First-principles data

## 4H-SiC, point defect Zr_C, 4H polytype, quasi-cubic (k) C site, charge +2, Zr relaxed off the site
r2SCAN + T-matrix results
remark: not checked against measurements; the defect's scattering is probably a little low; a weak resonance can come from the cell's size
phonon frequency at the scattering resonance: 2.7 THz